{"formula": "Be2Si2As3P", "sg": "C2", "case": "(11-1) surface, ending in BeAs over SiAs and, on the other side, ending in BeSiAsP over SiAs", "xc": "r²SCAN", "mean surface excess energy per unit area [J m-2]": 1.05, "lowest empty surface level below the bottom of the conduction band [eV]": 0.64, "mean tensile surface stress τ (in-plane average) [N/m]": 0.7}
{"formula": "KTi5Se8", "sg": "C2/m, #12", "case": "(4 0 -1) surface plane, a half layer of Se termination above Ti and, on the other side, a half layer of Se termination above Se and Se", "xc": "r²SCAN", "mean surface excess energy per unit area [J m-2]": 0.48, "mean tensile surface stress τ (in-plane average) [N/m]": 0.6}
{"formula": "half-Heusler HfRhSb", "sg": "F-43m, #216", "case": "(1 1 1) surface plane, Sb termination above Rh and, on the other side, Hf termination above Rh", "xc": "r²SCAN", "mean surface excess energy per unit area [J m-2]": 1.91, "mean tensile surface stress τ (in-plane average) [N/m]": 0.8}
{"formula": "Heusler AgAuZn2", "case": "(1 1 1) surface plane, Ag termination above Zn and, on the other side, Zn termination above Au", "xc": "r²SCAN", "mean surface excess energy per unit area [J m-2]": 1.07, "mean tensile surface stress τ (in-plane average) [N/m]": 1.4}
{"formula": "Ru2TiGe", "sg": "Fm-3m, #225", "case": "(1 0 0) surface plane, 2 Ru termination above TiGe and, on the other side, TiGe termination above 2 Ru", "xc": "r²SCAN", "mean surface excess energy per unit area [J m-2]": 2.94, "mean tensile surface stress τ (in-plane average) [N/m]": 3.7}
{"formula": "HoMn2Ge2", "sg": "I4/mmm", "case": "(001) surface, ending in Ho over Ge and 2 Mn and, on the other side, ending in Ge over 2 Mn", "xc": "r²SCAN", "mean surface excess energy per unit area [J m-2]": 1.49, "mean tensile surface stress τ (in-plane average) [N/m]": -0.2}
{"formula": "TbPdIn", "sg": "P-62m", "case": "(11-20) surface, ending in 2 In over 3 Pd and, on the other side, ending in In over 2 Tb", "xc": "r²SCAN", "mean surface excess energy per unit area [J m-2]": 1.29, "mean tensile surface stress τ (in-plane average) [N/m]": 1.0}
{"formula": "La9Al3O2", "sg": "P-3m1, #164", "case": "(10-10) surface plane, LaAl termination above 2 La and, on the other side, 2 La termination above LaAlO, 2 La and LaAlO", "xc": "r²SCAN", "mean surface excess energy per unit area [J m-2]": 0.96, "mean tensile surface stress τ (in-plane average) [N/m]": 0.9}
{"formula": "Mn4GaAl3", "sg": "Pmmm", "case": "(010) surface, ending in Mn2Al2 over Mn2GaAl and, on the other side, ending in Mn2GaAl over Mn2Al2", "xc": "r²SCAN", "mean surface excess energy per unit area [J m-2]": 1.68, "mean tensile surface stress τ (in-plane average) [N/m]": 1.1}
{"formula": "Ca5Ag2Ga", "sg": "I4/mcm, #140", "case": "(0 0 1) surface plane, Ga termination above 2 Ca and, on the other side, 2 Ca termination above CaAg2", "xc": "r²SCAN", "mean surface excess energy per unit area [J m-2]": 0.69, "mean tensile surface stress τ (in-plane average) [N/m]": -0.4}
{"formula": "Sc3Hf2Si4", "sg": "P41212", "case": "(001) surface, ending in Sc over Sc and Si and, on the other side, ending in Sc over Si", "xc": "r²SCAN", "mean surface excess energy per unit area [J m-2]": 1.67, "mean tensile surface stress τ (in-plane average) [N/m]": 1.6}
{"formula": "GdCuGe", "sg": "P63/mmc, #194", "case": "(0001) surface plane, CuGe termination above Gd and, on the other side, Gd termination above CuGe", "xc": "r²SCAN", "mean surface excess energy per unit area [J m-2]": 1.65, "mean tensile surface stress τ (in-plane average) [N/m]": 1.5}
{"formula": "Ba3As4", "sg": "Fdd2, #43", "case": "(1 0 1) surface plane, 2 As termination above 3 Ba", "xc": "r²SCAN+rVV10", "mean surface excess energy per unit area [J m-2]": 0.69, "mean tensile surface stress τ (in-plane average) [N/m]": 0.5}
{"formula": "L12 Ni3Pd", "sg": "Pm-3m, #221", "case": "(1 1 0) surface plane, NiPd termination above 2 Ni and, on the other side, 2 Ni termination above NiPd", "xc": "r²SCAN", "mean surface excess energy per unit area [J m-2]": 2.14, "mean tensile surface stress τ (in-plane average) [N/m]": 1.5}
{"formula": "CaCo2Ga3", "sg": "Cmcm, #63", "case": "(0 0 1) surface plane, CaGa3 termination above 2 Co and, on the other side, 2 Co termination above CaGa3", "xc": "r²SCAN", "mean surface excess energy per unit area [J m-2]": 1.52, "mean tensile surface stress τ (in-plane average) [N/m]": 0.8}
{"formula": "CuMg7O8", "sg": "P4/mmm", "case": "(101) surface, ending in Mg2O2 over Mg2O2 and CuMgO2 and, on the other side, ending in Mg2O2 over CuMgO2", "xc": "r²SCAN", "mean surface excess energy per unit area [J m-2]": 1.73, "mean tensile surface stress τ (in-plane average) [N/m]": 2.0}